| Compound | Symmetry | System | Theory | Remark | Result |
|---|---|---|---|---|---|
| Li₇Pb₂ | P3̄m1 | r2SCAN-optimized geometry | LAK | - | ballistic conductance per area (across the (0001) plane) 0.234 ×10¹⁵ S/m²; ballistic conductance per area (across the (10-10) plane) 0.351 ×10¹⁵ S/m²; ballistic conductance per area (across the (11-20) plane) 0.346 ×10¹⁵ S/m²; ballistic conductance per area (across the (10-11) plane) 0.332 ×10¹⁵ S/m² |
| Ag adatom on a freestanding 2H-WS₂ monolayer | - | - | HSE06 | such sites, shapes and spins missed their lab check | net spin moment (charge +1) 0.0 μB; distance from the Ag atom to its nearest neighbour, S (charge +1) 2.68 Å; height of the Ag atom above the sheet's outer atomic plane (charge +1) 1.97 Å; Bader charge of the Ag atom (charge +1) 0.63 e; net spin moment (charge 0) 1 μB; distance from the Ag atom to its nearest neighbour, S (charge 0) 2.92 Å |